First-principles data

rhombohedral KCsSe (R-3m, No. 166) | r2SCAN+D4 (remark: without LO-TO splitting) | highest optical phonon frequency at Γ: 132 cm-1
W2CrMo3 (Amm2) | rev-vdW-DF2 | density of electronic states g(E) within roughly 0.4 eV on either side of the Fermi level: 0.672 states/eV per atom
W3Ti (Pmm2) | GAM | average volume per atom: 16.2 A^3/atom
tetragonal GaTlLi2Se4 (I-4, No. 82) | PBEsol | hole effective mass (harmonic mean over directions): 0.508 m₀ | G_H: 13.92 GPa | Hill-averaged Young's modulus: 36.75 GPa | C11: 43.99 GPa | C12: 25.39 GPa